Calculated properties

When the (010) surface of Sr5CaZn6 (space group Cmmm) (8.0 Å film) is calculated with PET-MAD-S 1.6 (machine-learned potential), the γ_surf is 0.57 J/m2.